Computed values

Formula, experiment, Method, Remark, Result
RhSi/Si(110) interface, "RhSi on Si: Schottky barrier for electrons 0.74 eV (reacted at 536 C), Schottky barrier for holes 0.33 eV (p-type)", r²SCAN with HSE06 band edges, -, n-type Schottky barrier height 0.654 eV; p-type Schottky barrier height 0.465 eV
Im-3m W(110) on P42/m La2Pd2O5(100), -, r²SCAN+rVV10 with HSE06 band edges, this method failed a lab check: a barrier's change between two metals on one substrate, n-type Schottky barrier height 0.629 eV; p-type Schottky barrier height 2.23 eV
In(101)/NaF(001), -, r²SCAN+rVV10 with HSE06 band edges, -, n-type Schottky barrier height 3.23 eV
"fcc Pt(111) on ferroelectric orthorhombic HfO2(110), fit 2", "Pt on HfO2: Schottky barrier for electrons 3.3 eV (film, from band gap minus valence band offset, XPS), Schottky barrier for holes 2.8 eV (film, valence band top relative to Pt Fermi level, XPS)", r²SCAN+rVV10 with HSE06 band edges, this method failed a lab check: a barrier's change between two metals on one substrate, n-type Schottky barrier height 3.16 eV; p-type Schottky barrier height 2.88 eV
Ni(111)/BaO-terminated BaTiO3(001), -, r²SCAN+rVV10 with HSE06 band edges, -, n-type Schottky barrier height 1.59 eV
4H-SiC with a SiO1.71N0.19 overlayer, -, r²SCAN with hybrid band edges, a learned potential made the glass; this method failed a lab check: barrier for electrons, conduction-band edge of SiO1.71N0.19 above that of 4H-SiC 3.14 eV
bcc Cr(110) on tetragonal AlInAs2(100) [zincblende (110)], -, r²SCAN+rVV10 with HSE06 band edges, this method failed a lab check: a barrier's change between two metals on one substrate, n-type Schottky barrier height 0.173 eV; p-type Schottky barrier height 1.23 eV
amorphous Ta0.8Zr0.2O2.4 on 4H-SiC, -, r²SCAN with hybrid band edges, a learned potential made the glass; this method failed a lab check: barrier for electrons, conduction-band edge of Ta0.8Zr0.2O2.4 above that of 4H-SiC 0.389 eV
Fm-3m Pt(111) on R-3 ZnTiO3(10-14), -, r²SCAN+rVV10 with HSE06 band edges, this method failed a lab check: a barrier's change between two metals on one substrate, n-type Schottky barrier height 1.85 eV; p-type Schottky barrier height 2.91 eV
orthorhombic Cu2GeTe3(010) on cubic AlAs(100), -, r²SCAN+rVV10 with HSE06 band edges, this method failed a lab check: a barrier's change between two metals on one substrate, n-type Schottky barrier height 0.941 eV; p-type Schottky barrier height 1.04 eV
Pm-3m HoTl(110) on Fm-3m KBr(110), -, r²SCAN+rVV10 with HSE06 band edges, this method failed a lab check: a barrier's change between two metals on one substrate; 4f levels left out, n-type Schottky barrier height 0.905 eV; p-type Schottky barrier height 4.61 eV
CsCl-type PrHg(110) on cubic BAs(110), -, r²SCAN+rVV10 with HSE06 band edges, this method failed a lab check: a barrier's change between two metals on one substrate; 4f levels left out, n-type Schottky barrier height 1.39 eV; p-type Schottky barrier height 0.364 eV
rhombohedral Pt3Te4(0001) on α-BaCu2S2(101), -, r²SCAN+rVV10 with HSE06 band edges, this method failed a lab check: a barrier's change between two metals on one substrate, n-type Schottky barrier height 1.48 eV; p-type Schottky barrier height 0.547 eV
CuPd(110) on Sr2TiO4(001) (K2NiF4 structure), -, r²SCAN+rVV10 with HSE06 band edges, -, n-type Schottky barrier height 1.39 eV
hexagonal Zr3Al3C5(0001) on cubic ScF3(100), -, r²SCAN+rVV10 with HSE06 band edges, this method failed a lab check: a barrier's change between two metals on one substrate, n-type Schottky barrier height 1.75 eV; p-type Schottky barrier height 7.04 eV
fcc Pd(100) on PbFCl-type LaSF(001), -, r²SCAN+rVV10 with HSE06 band edges, this method failed a lab check: a barrier's change between two metals on one substrate, n-type Schottky barrier height -0.00942 eV; p-type Schottky barrier height 2.36 eV
"tetragonal TaAs(101) on tetragonal La2O2Te(103), fit 2", -, r²SCAN+rVV10 with HSE06 band edges, this method failed a lab check: a barrier's change between two metals on one substrate, n-type Schottky barrier height 1.18 eV; p-type Schottky barrier height 1.44 eV
NbC/Ga2AsSb(001) interface, -, r²SCAN with HSE06 band edges, this method failed a lab check: a barrier's change between two contacts on one III–V crystal; this method failed a lab check: a barrier's change between two nitrides or other such compounds on Si or Ge, n-type Schottky barrier height 0.138 eV; p-type Schottky barrier height 0.274 eV
P-6m2 MoP(0001) on R-3m Ba3P2O8(0001), -, r²SCAN+rVV10 with HSE06 band edges, this method failed a lab check: a barrier's change between two metals on one substrate, n-type Schottky barrier height 2.16 eV; p-type Schottky barrier height 4.90 eV
hexagonal Zr3Al3C5(0001) on orthorhombic SrZnO2(001), -, r²SCAN+rVV10 with HSE06 band edges, this method failed a lab check: a barrier's change between two metals on one substrate, n-type Schottky barrier height 0.837 eV; p-type Schottky barrier height 3.02 eV
bcc Ta(110) on α-BiTaO4(010), -, r²SCAN+rVV10 with HSE06 band edges, this method failed a lab check: a barrier's change between two metals on one substrate, n-type Schottky barrier height 1.01 eV; p-type Schottky barrier height 3.20 eV
cubic NiAl(110) on tetragonal ThOTe(001), -, r²SCAN+rVV10 with HSE06 band edges, this method failed a lab check: a barrier's change between two metals on one substrate, n-type Schottky barrier height -0.247 eV; p-type Schottky barrier height 0.788 eV
cubic YPd3(111) on palmierite-type Ba3P2O8(0001), -, r²SCAN+rVV10 with HSE06 band edges, this method failed a lab check: a barrier's change between two metals on one substrate, n-type Schottky barrier height 3.07 eV; p-type Schottky barrier height 3.99 eV
monolayer WSi2N4 on NbSe2, -, r²SCAN+rVV10 with HSE06 band edges, "this method failed a lab check: a barrier's change between two contacts, against spectra", n-type Schottky barrier height 2.34 eV; p-type Schottky barrier height 0.357 eV